Crystal, Symmetry, System, Theory, Result
CoTi2Se4, -, "slab model of the (110) surface, about 10 Å thick", optPBE-vdW, average DOS within approximately ±0.2 eV of the Fermi level 0.562 states/eV per atom; spin polarisation near the Fermi level -20.70 %; maximum spin magnetic moment on a single atom 0.819 μ_B
orthorhombic CaPdIn2 (001), Cmcm, 3.9 Å film, GGA-PBEsol, average DOS within approximately ±0.2 eV of the Fermi level 1.163 states/eV per atom
hexagonal La2Zn3Al6 (10-10), P-62m, 13.4 Å film, HSE06, average DOS within approximately ±0.2 eV of the Fermi level 0.410 states/eV per atom
rhombohedral La4AsTe3, R-3m, -, rev-vdW-DF2, average DOS within approximately ±0.2 eV of the Fermi level 0.468 states/eV per atom
TiNbC, R3m, -, WC, average DOS within approximately ±0.2 eV of the Fermi level 0.755 states/eV per atom; mean magnitude of the group velocity on the Fermi surface 3.231 10⁵ m/s
tetragonal W2MoGe3Si3 (110), I4mm, 9.2 Å film, HSE12s, average DOS within approximately ±0.2 eV of the Fermi level 0.380 states/eV per atom
Ti2Co7, -, "(001) film, about 12 Å thick", vdW-DF-C09, average DOS within approximately ±0.2 eV of the Fermi level 1.340 states/eV per atom; spin polarisation near the Fermi level -44.26 %; maximum spin magnetic moment on a single atom 1.473 μ_B
orthorhombic Pd6CuZn2, Fmmm, -, HSE06, average DOS within approximately ±0.2 eV of the Fermi level 0.258 states/eV per atom